DFT results

r²SCAN+rVV10 predicts that OsCl3 [R-3m] has an electrons per atom (filled shells, Os 5d) of 6.3, a band centre from the valence band top (filled shells, Os 5d) of -3.91 eV, an electrons per atom (filled shells, Cl 3p) of 5.3 and a band centre from the valence band top (filled shells, Cl 3p) of -3.93 eV.
HSE06 hybrid DFT predicts that K2CeInBr8 [P2/m] has a computed least direct gap of 3.43 eV.
r2SCAN meta-GGA gives Tl2BaRuF8 [P2/m] a volume of 18.6 Å³ per atom.
r²SCAN + spin-orbit coupling predicts that Ca3YAs3 [P213] has a valence split off energy of 0.25 eV, a valence spin splitting of 0.00 meV and a conduction spin splitting of 5 meV.